DFT results

crystal	symmetry	theory	result
Ca2NiGe2	C2/m	r2SCAN	enthalpy of formation -0.6 eV per atom
Rh4AgIn5	P4/mmm	r2SCAN	real dielectric function ε_1(633 nm) -2.7; imaginary permittivity ε″ at 633 nm 14
Na3Bi2PuTe6	C2/m	HSE06	theoretical minimum direct band gap 2.09 eV
Al5C3N	P6_3/mmc	r2SCAN shifted to the HSE06 gap	refractive index perpendicular to the c axis at 589 nm 2.53; real part of the refractive index for E ∥ c at 589 nm 2.70